Relaxed structures from a DFT study of the gas-phase abstraction Ru(cod)(CO)3 + Cl → Ru(cyclo[CH2CH2CHCHCH2CHCHCH])(CO)3 + HCl; cod: 1,5-cyclooctadiene

They can include metastable forms and fragments. Learned potentials proposed many of the starting structures.

The reactants' complex (11 C, 1 Cl, 12 H, 3 O and 1 Ru atoms, doublet), relaxed in ωB97X-D3(BJ):
28
pbc="F F F"
Ru 1.648 0.537 0.131
C -0.066 -1.789 -0.162
H 0.782 -2.435 0.083
C -0.039 -1.134 -1.339
H 0.797 -1.345 -2.014
C -1.102 -0.208 -1.886
H -1.867 -0.808 -2.41
H -0.643 0.415 -2.668
C -1.815 0.706 -0.864
H -2.282 1.532 -1.422
H -2.645 0.162 -0.392
C -0.957 1.305 0.233
H -0.676 2.358 0.118
C -0.675 0.721 1.424
H -0.19 1.34 2.185
C -1.102 -0.644 1.898
H -2.081 -0.539 2.4
H -0.387 -0.956 2.67
C -1.202 -1.753 0.831
H -2.155 -1.681 0.287
H -1.229 -2.719 1.359
C 1.416 1.591 -1.401
O 1.316 2.258 -2.328
C 2.431 2.015 1.126
O 3.117 2.787 1.613
C 3.225 -0.25 -0.59
O 4.241 -0.639 -0.934
Cl 2.14 -0.826 2.053
